crystal & space group & system & functional & remark & O 1s core-level shift relative to the same site in the perfect crystal [eV] & O 1s BE shift referenced to the mean over O sites in the pristine host [eV] \\
\hline
IGZO & P2/m & pair made of N replacing O and Si replacing Ga, Ga and Zn ordered in rows, charge +2, on the O site with 2 Ga at 1.90 Å and 2 Zn at 1.99 to 2.34 Å, atom: O with 1 N at 1.59 Å, 1 Si at 1.82 Å and 1 In at 2.24 Å, 1.6 Å from the defect & HSE06 ΔSCF on r²SCAN geometries & such values missed their lab check & 2.09 & 1.99 \\